{"compound": "a-HfO₂ slab with 6.7 surface OH per nm²", "system": "reaction SiH3(nBu) → SiH2(nBu)* + H* (with one of the surface's OH pulled off it and onto the Si in the product's settled form, so that the unit has no bond to the surface; SiH3(nBu) = butylsilane), 1.19 nm² cell", "method": "ωB97M-V//r2SCAN+rVV10", "remark": "not checked against measurements; a product has no bond to the surface, and might desorb; one patch of a glass that a learned potential made", "reaction energy to the adsorbed products relative to the separated reactants (annealed surface) [eV]": -0.21}